crystal & symmetry & functional & formation enthalpy [eV atom⁻¹] \\
\hline
In3Ga4AlSb8 & Pm & DFT (PBEsol) & -0.07 \\